Simulation summary

ordered Ti1.5Hf0.5In (#123) | r2SCAN meta-GGA | E_f: -0.17 eV/atom
Ga3PAs2 (#156) | DFT (PBEsol) | E_f: -0.34 eV/atom
HfNbMo6 (#123) | HSE06 hybrid DFT (remark: doubtful: it includes the strain energy of another functional's geometry) | E_f: -0.03 eV/atom
TaRh2Zn (Pmmm) | HSE06 hybrid DFT | E_f: -0.72 eV/atom
SrCa2Te2Se (#12) | optB86b-vdW (remark: doubtful: it includes the strain energy of another functional's geometry) | E_f: -1.85 eV/atom
NaInO2 (#166) | DFT (PBEsol) | E_f: -1.69 eV/atom
Fe3Si4 (I4/mmm) | r2SCAN meta-GGA | E_f: -0.15 eV/atom
Al4AuCu (#97) | DFT (PBEsol) | E_f: -0.21 eV/atom
Ba4CaTe5 (I4/mmm) | rSCAN (remark: doubtful: it includes the strain energy of another functional's geometry) | E_f: -2.01 eV/atom
Ti2RuZn (#123) | HSE06 hybrid DFT | E_f: -0.56 eV/atom
Cr2Ni3Pt3 (Fmmm) | DFT (PBEsol) | E_f: -0.14 eV/atom
ordered Ba0.5Ca0.5As (#187) | RPA@r2SCAN | E_f: -1.22 eV/atom
Ga3Al4N7 (R3m) | DFT-LDA (remark: doubtful: it includes the strain energy of another functional's geometry) | E_f: -1.34 eV/atom
CaCdSi (P4/nmm) | r2SCAN meta-GGA | E_f: -0.37 eV/atom
LaMo2Si2C (#123) | r2SCAN+SOC | E_f: -0.53 eV/atom
Ba2Mn4PbGe3 (#38) | DFT (PBEsol) | E_f: -0.13 eV/atom
Zr4RhIn (#123) | MACE-MPA-0 (machine-learned potential) | E_f: -0.40 eV/atom
ordered Mg0.25Cd0.25Hg0.5S (#121) | r2SCAN+SOC (remark: doubtful: it includes the strain energy of another functional's geometry) | E_f: -0.74 eV/atom
Sr2AuAg (#123) | HSE06 hybrid DFT | E_f: -0.44 eV/atom
In3GaP2Sb2 (C2) | HSE06 hybrid DFT | E_f: -0.27 eV/atom
HfNbCr4 (F-43m) | r2SCAN meta-GGA | E_f: 0.10 eV/atom
ordered Mg0.25Zn0.5Cd0.25Te (#6) | MS-PBEl | E_f: -0.55 eV/atom
Zr2AuC (#166) | DFT (PBEsol) | E_f: -0.73 eV/atom
Ti4GaSiC2 (#187) | HSE06 hybrid DFT (remark: doubtful: it includes the strain energy of another functional's geometry) | E_f: -0.91 eV/atom
Fe2Ni (#227) | DFT (PBEsol) | E_f: 0.19 eV/atom
In2GaSb3 (#36) | DFT-LDA (remark: doubtful: it includes the strain energy of another functional's geometry) | E_f: -0.07 eV/atom
Cs2H2FBr3 (#42) | DFT (PBEsol) | E_f: -1.48 eV/atom
SrPtZn (P-6m2) | vdW-DF-C09 | E_f: -0.66 eV/atom
ordered Mg0.5Zn0.5S0.75Te0.25 (#156) | r2SCAN meta-GGA | E_f: -1.09 eV/atom
Hf2TlN (P63/mmc) | PET-OMat-S (machine-learned potential) | E_f: -0.94 eV/atom
Cu2Pt (#227) | r2SCAN meta-GGA | E_f: -0.07 eV/atom
Cd3S2Se (#157) | PET-OMat-S (machine-learned potential) | E_f: -0.64 eV/atom